Calculated properties

According to DFT (r2SCAN), NaGeCl3 in R3c (biaxially strained by +1.5% in the (0001) plane) has a calculated E_g^dir of 4.348 eV.